| Formula | Case | Theory | Remark | ΔG(lower → upper point) at T = 25 °C using the barrier-determining pair from ωB97M-V [kJ/mol] |
|---|---|---|---|---|
| NH3-assisted hydrolysis of the Si–Si bond in the silicon cluster model SiH2(SiH3)-SiH3 in aqueous solution | 3 added explicit waters, c(etchant) = 1 mol/L, along the associative path | B3LYP-D4/C-PCM | this method missed its lab check | 103.7 |
| the aqueous cleavage of the Ga-Sb bond of Ga(OH)2(H2O)-SbH2 (a cluster model of GaSb) by HCl | 3 further explicit waters, etchant at 1 mol/L, its parts already together, a path on which the metal first binds the new group | B3LYP-D4/C-PCM | this method missed its lab check; the metal has fewer neighbors than in many solids, so may react far more easily than its film; the metal may hold too few waters; ωB97M-V's barriers on metals are below measured ones | 99.5 |
| aqueous cleavage of the Sn-O bond of Sn(OH)3-OGa(OH)2(H2O) (a cluster model of an oxide of In, Ga, Zn or Sn, such as IGZO or ITO) by H3PO4 | 3 added explicit waters, c(etchant) = 1 mol/L, via initial addition of the new group to the metal | B3LYP-D4/C-PCM | this method missed its lab check; rough, as its top isn't a saddle; the metal has fewer neighbors than in many solids, so may react far more easily than its film; the metal may hold too few waters; ωB97M-V's barriers on metals are below measured ones; forms with a further bridge, which can be much lower, were left out | 43.4 |
| cleavage of the Ge–O bond by aqueous F⁻ in the GeCl3-OGeH3 cluster model of GeO2 | 3 added explicit waters, c(etchant) = 1 mol/L, along the associative path | B3LYP-D4/C-PCM | this method missed its lab check; rough, as its top isn't a saddle | 39.2 |
| H3PO4-aided Si-O hydrolysis step in aqueous etching of Sn silicate (cluster model Si(OH)3-OSn(OH)3) | 3 added explicit waters, c(etchant) = 1 mol/L, along the associative path | B3LYP-D4/C-PCM | this method missed its lab check; the metal has fewer neighbors than in many solids, so may react far more easily than its film; the metal may hold too few waters; forms with a further bridge, which can be much lower, were left out | 72.8 |
| H3O⁺-mediated Ta–O bond hydrolysis in TaO(OH)2–OTaO(OH)2 (Ta2O5 cluster model) in aqueous solution | reactants plus 3 explicit H2O, etchant conc. 1 M, hydrolysis route | B3LYP-D4/C-PCM | this method missed its lab check; the metal has fewer neighbors than in many solids, so may react far more easily than its film; the metal may hold too few waters; ωB97M-V's barriers on metals are below measured ones; forms with a further bridge, which can be much lower, were left out | 72.3 |
| the aqueous cleavage of the Si-Si bond of Si(SiH3)2F-SiH3 (a cluster model of silicon) by HF2⁻ | 3 further explicit waters, etchant at 1 mol/L, associative path | B3LYP-D4/C-PCM | this method missed its lab check; B3LYP-D4 and ωB97M-V disagree, so the saddle may be misplaced | 106.6 |
| HF2⁻ attack on a NbO(OH)2-ONbO(OH)2 cluster representing Nb2O5 with Nb–O bond rupture in aqueous medium | 3 added explicit waters, c(etchant) = 1 mol/L, via initial addition of the new group to the metal | B3LYP-D4/C-PCM | this method missed its lab check; the metal has fewer neighbors than in many solids, so may react far more easily than its film; the metal may hold too few waters; ωB97M-V's barriers on metals are below measured ones; forms with a further bridge, which can be much lower, were left out | 36.8 |
| silicon–carbon bond cleavage by the F⁻ ion in water for SiC or SiCO modeled as the cluster Si(CH2SiH3)(OH)2-CH2SiH3 | 3 added explicit waters, c(etchant) = 1 mol/L, along the associative path | B3LYP-D4/C-PCM | this method missed its lab check | 165.0 |
| oxidation of the Ge–Si bond in the SiGe cluster model Ge(SiH3)2(OH)-SiH3 by H2O2 in aqueous solution | microsolvated by 3 additional H2O, c(etchant) = 1 mol/L, oxidation in multiple steps | B3LYP-D4/C-PCM | this method missed its lab check; ωB97M-V's barriers for Ge and SiGe are far above those from measured etch rates | 82.6 |
| Si–O bond cleavage in SiF3-OSi(OH)2F (a cluster model of SiO2) by H3PO4 in aqueous solution | 3 added explicit waters, c(etchant) = 1 mol/L, along the associative path | B3LYP-D4/C-PCM | this method missed its lab check | 44.6 |
| aqueous OH⁻ etch step on SiN_x (cage cluster Si4(NH)6, Si-N bond broken at corner Si(NH2)-NH, other corners H-passivated) | 3 added explicit waters, c(etchant) = 1 mol/L, along the associative path | B3LYP-D4/C-PCM | this method missed its lab check; ωB97M-V's Si-N barriers are far below those from measured etch rates | 54.2 |
| the aqueous cleavage of the Si-H bond of SiHF2-H by OH⁻ | 3 further explicit waters, etchant at 1 mol/L, associative path | B3LYP-D4/C-PCM | this method missed its lab check; another path, with a much lower barrier, may be taken instead | 90.8 |
| neutral Ge–Si bond hydrolysis in GeHF2–SiH3 (SiGe cluster model) in water | microsolvated by 3 additional waters, in pure water, associative channel | B3LYP-D4/C-PCM | this method missed its lab check; ωB97M-V's barriers for Ge and SiGe are far above those from measured etch rates | 184.6 |
| aqueous-phase attack of the OH⁻ ion that cleaves the Si–N bond of SiF3-N(SiH3)2 (a cluster representing silicon nitride) | 3 added explicit waters, c(etchant) = 1 mol/L, along the associative path | B3LYP-D4/C-PCM | this method missed its lab check; ωB97M-V's Si-N barriers are far below those from measured etch rates | 87.2 |
| oxidation of the Si-Ge bond in the SiGe cluster model SiH3-GeH3 by aqueous peracetic acid | single-step oxidation in 1 M etchant, 3 extra water molecules treated explicitly | B3LYP-D4/C-PCM | this method missed its lab check; ωB97M-V's barriers for Ge and SiGe are far above those from measured etch rates | 103.0 |
| the aqueous cleavage of the Si-N bond of Si(NHSiH3)2(OH)-NHSiH3 (a cluster model of silicon nitride) by HF with acetic acid | 3 further explicit waters, etchant at 1 mol/L, its parts already together, associative path | B3LYP-D4/C-PCM | this method missed its lab check; ωB97M-V's Si-N barriers are far below those from measured etch rates | 41.1 |
| Si–N bond cleavage in Si(NH2)3-N(CH3)2 (a cluster model of SiCN) by HF in aqueous solution | 3 added explicit waters, c(etchant) = 1 mol/L, along the associative path | B3LYP-D4/C-PCM | this method missed its lab check; ωB97M-V's Si-N barriers are far below those from measured etch rates | 37.3 |
| the aqueous cleavage of the Si-N bond of Si(OH)-NH at a corner of the cage Si4(NH)6, whose other corners bear H (a cluster model of silicon nitride) by HF with H3O⁺ | 3 further explicit waters, etchant at 1 mol/L, its parts already together, direct path with no adduct | B3LYP-D4/C-PCM | this method missed its lab check; ωB97M-V's Si-N barriers are far below those from measured etch rates | 20.7 |
| Si–H cleavage reaction of SiH3-H with OH⁻ in water | 3 added explicit waters, c(etchant) = 1 mol/L, along the associative path | B3LYP-D4/C-PCM | this method missed its lab check | 90.6 |
| aqueous-phase H2O2 oxidation of the SiH2(OH)-SiF3 cluster model of Si at its Si-Si bond | microsolvated by 3 additional H2O, c(etchant) = 1 mol/L, oxidation in multiple steps | B3LYP-D4/C-PCM | this method missed its lab check | 30.8 |
| Zn(OH)(H2O)2-OSn(OH)3 + OH⁻ reaction in water (Zn-O cleavage, cluster model of In, Ga, Zn or Sn oxide, e.g. IGZO, ITO) | reactants plus 3 explicit H2O, etchant conc. 1 M, hydrolysis route | B3LYP-D4/C-PCM | this method missed its lab check; the metal has fewer neighbors than in many solids, so may react far more easily than its film; the metal may hold too few waters; ωB97M-V's barriers on metals are below measured ones; forms with a further bridge, which can be much lower, were left out | 61.2 |
| oxidation of the Ge-Si bond in the SiGe cluster model Ge(OH)2F-SiH3 by aqueous peracetic acid | microsolvated by 3 additional H2O, c(etchant) = 1 mol/L, oxidation in multiple steps | B3LYP-D4/C-PCM | this method missed its lab check; a lower path may exist; ωB97M-V's barriers for Ge and SiGe are far above those from measured etch rates | 64.0 |
| oxidation of the Ge–H bond in the germanium cluster model Ge(GeH3)2(OH)-H by HO2⁻ in water | single-step oxidation in 1 M etchant, 3 extra water molecules treated explicitly | B3LYP-D4/C-PCM | this method missed its lab check; B3LYP-D4 and ωB97M-V disagree, so the saddle may be misplaced; ωB97M-V's barriers for Ge and SiGe are far above those from measured etch rates | 90.7 |